formula & space group & system & theory & remark & E_surf [J m⁻²] \\
\hline
Cd₃TeSe₂ (130) surface & #44 & - & r²SCAN & - & 0.41 \\
Zn₃MgS₄ (100) surface & #31 & - & r²SCAN & - & 0.53 \\
IrFeZr (110) surface & #74 & - & r²SCAN & - & 2.45 \\
sodium orthoplumbate (110) surface & #2 & - & r²SCAN & - & 0.55 \\
HoTl₉Te₆ (130) surface & #87 & - & r²SCAN+rVV10 & perhaps lowered by a distortion & 0.36 \\
Ir₃Ni₇ (100) surface & #12 & - & r²SCAN & - & 2.40 \\
Al₂Pt₂MgLi (10-13) surface & #164 & - & r²SCAN & - & 1.35 \\
Cu₅PdLa₂ (041) surface & #63 & - & r²SCAN & perhaps lowered by a distortion & 1.09 \\
Ta₄SiTe₄ (130) surface & #55 & - & r²SCAN+rVV10 & perhaps lowered by a distortion & 0.17 \\
Al₃Pd (110) surface & #11 & - & r²SCAN & - & 1.07 \\
Sn₃Ti₂O₁₀ (100) surface & #35 & - & r²SCAN & - & 1.05 \\
Ir₃NiGe₄ (111) surface & #6 & without spin polarization & r²SCAN & - & 1.68 \\
Ti₄ErN₆ (130) surface & #63 & - & r²SCAN & - & 1.46 \\
CuReHf₂ (110) surface & #225 & - & r²SCAN & - & 2.17 \\
Co4Ga13 & C2/m & (11-1) surface, no spin & r²SCAN & - & 0.65 \\
HfCu₂Ba₂Se₅ (111) surface & #12 & - & r²SCAN+rVV10 & perhaps lowered by a distortion & 0.58 \\
Cu₃GeS₄ (110) surface & #121 & - & r²SCAN & - & 0.58 \\
SnPdLa (10-12) surface & #194 & - & r²SCAN & - & 0.81 \\
lithium tungstate-IV (100) surface & #15 & - & r²SCAN & - & 0.40 \\
BiRbO₂ (130) surface & #15 & - & r²SCAN+rVV10 & - & 0.40 \\
DyCuOSe & P4/nmm & (102) surface & r²SCAN & - & 0.70 \\
CuInSnS4 & Imma & (110) surface & r²SCAN+rVV10 & - & 0.63 \\
FeMn₃Ge₂ (211) surface & #38 & - & r²SCAN & - & 1.19 \\
Ga₂PdHf (013) surface & #62 & - & r²SCAN & - & 1.71 \\
CuBiAg₂Se₄ (211) surface & #121 & - & r²SCAN+rVV10 & - & 0.38 \\
Co₂U₃Si₇ (100) surface & #65 & - & r²SCAN & - & 1.57 \\
Sc16GaGe7Se32 & P-43m & (111) surface & r²SCAN & - & 0.49 \\
CdCN2 & I-42d & (210) surface & r²SCAN+rVV10 & perhaps lowered by a distortion & 0.58 \\
Cr3Ni7 & C2/m & (100) surface & r²SCAN & - & 2.40 \\
BiSn (112) surface & #119 & - & RPBE & perhaps lowered by a distortion & 0.19 \\
Y2CuIn8 & P4/mmm & (001) surface & r²SCAN & - & 0.75 \\
NaCu7Ga8O16 & P1 & (10-2) surface & r²SCAN & may be polar & 0.97 \\